Computed values

According to DFT (PBEsol), neutral Ta_Al in Ta₂Ir₂AlSb (Fdd2) (24-atom cell, μ_i = μ_i(pure element)) has a formation energy of 3.08 eV.
According to BEEF-vdW, neutral Ge_Pd (4-fold site) in CaPd₂GaGe (P4/nmm) (30-atom cell, μ_i = μ_i(pure element)) (remark: doubtful: it includes the strain energy of another functional's geometry) has a formation energy of 1.06 eV.